First-principles data

When a silver dopant on a carbon site in 3C-SiC (charge state +3) is calculated with r2SCAN, the displacement of Ag from the lattice site is 0.01 Å.